When LuNaPo2 (R-3m, rhombohedral) (uniaxial [11-20] strain of +2.4%) is calculated with DFT-PBEsol, the min. optical phonon freq. at Γ (imag. as negative) is 68.17 cm^-1. When ordered Ga0.75Al0.25As0.5Sb0.5 (R3m, rhombohedral) (uniaxial ε_[1-100] = +2%, ε_⊥ = 0) is calculated with DFT-PBEsol, the min. optical phonon freq. at Γ (imag. as negative) is 38.81 cm^-1. When AlZnTa2 (Amm2, orthorhombic) (+1% isotropic strain within the (001) plane) is calculated with PET-MAD-S 1.6 (machine-learned potential), the min. optical phonon freq. at Γ (imag. as negative) is 81.81 cm^-1. When W2V5Ti (I4/mmm, tetragonal) is calculated with PET-MAD-S 1.6 (machine-learned potential), the min. optical phonon freq. at Γ (imag. as negative) is 120.9 cm^-1. When BaMgAg2Si (I-4m2) (on the lattice of BaMgAg2Al) is calculated with PET-MAD-S 1.6 (machine-learned potential), the min. optical phonon freq. at Γ (imag. as negative) is 62.06 cm^-1. When SrHN (I4mm) is calculated with PET-OMAD-S+D3(BJ) (machine-learned potential), the min. optical phonon freq. at Γ (imag. as negative) is 234.7 cm^-1. When W3TaHf4Si4 (I-42m, tetragonal) (-2.25% isotropic strain within the (001) plane) is calculated with MACE-MPA-0 (machine-learned potential), the min. optical phonon freq. at Γ (imag. as negative) is -73.35 cm^-1. When WC-type MoP (uniaxial [1-100] strain of +0.8%) is calculated with DFT (LDA), the min. optical phonon freq. at Γ (imag. as negative) is 413.7 cm^-1. We ran DFT-PBEsol on Cu2BaGeS3Se (P1, triclinic) (+2% biaxial (100) strain at constant perpendicular cell length) and found that its min. optical phonon freq. at Γ (imag. as negative) is 31.97 cm^-1. We ran DFT-HSE06 on TaCs3S4 (I-43m, cubic) and found that its min. optical phonon freq. at Γ (imag. as negative) is 23.08 cm^-1. We ran PET-OMAD-S (machine-learned potential) on MgCu2O4 (Pmna) and found that its min. optical phonon freq. at Γ (imag. as negative) is -162.7 cm^-1. When AlSiTe3 (C2/m, monoclinic) (+1% isotropic strain within the (001) plane) is calculated with rVV10, the min. optical phonon freq. at Γ (imag. as negative) is 58.71 cm^-1. When AlRu3Ti2 (P4/mmm, tetragonal) (+3.6% isotropic strain within the (001) plane) is calculated with DFT-HSE06, the min. optical phonon freq. at Γ (imag. as negative) is 107.5 cm^-1. We ran DFT-PBEsol on SrPt3Tl2 (P6/mmm) and found that its min. optical phonon freq. at Γ (imag. as negative) is -57.42 cm^-1. When Sn5Te (C2/m) is calculated with DFT-PBEsol, the min. optical phonon freq. at Γ (imag. as negative) is 14.81 cm^-1. We ran DFT-HSE06 on FeLiF6 (R-3, rhombohedral) (+5.4% shear, axes [0001] and [11-20]) and found that its min. optical phonon freq. at Γ (imag. as negative) is 67.12 cm^-1. We ran DFT-r2SCAN on ordered In0.75Ga0.25P0.25Sb0.75 (R3m, rhombohedral) (at 2 GPa) and found that its min. optical phonon freq. at Γ (imag. as negative) is 28.00 cm^-1. When Pd5Al (C2/m) (on the lattice of Pd5Sn) is calculated with DFT-HSE06, the min. optical phonon freq. at Γ (imag. as negative) is 54.06 cm^-1. We ran HSE03 on Cu3PSe4 (P-43m, cubic) and found that its min. optical phonon freq. at Γ (imag. as negative) is 49.58 cm^-1. We ran DFT-PBEsol on AuLuOS (Cmme, orthorhombic) and found that its min. optical phonon freq. at Γ (imag. as negative) is 25.01 cm^-1. We ran HISS on BiZn4CsAs2 (P4/mmm, tetragonal) (uniaxial [001] strain of -2%) and found that its min. optical phonon freq. at Γ (imag. as negative) is -36.23 cm^-1. We ran PET-OMat-S (machine-learned potential) on SnCu2S3 (Imm2, orthorhombic) and found that its min. optical phonon freq. at Γ (imag. as negative) is 64.27 cm^-1. When Zn2OSe (I-42d, tetragonal) is calculated with PET-OMat-S (machine-learned potential), the min. optical phonon freq. at Γ (imag. as negative) is 82.71 cm^-1. We ran PET-MAD-S 1.6+D3(BJ) (machine-learned potential) on Hf4PtS6Se4 (P3m1) and found that its min. optical phonon freq. at Γ (imag. as negative) is 12.48 cm^-1.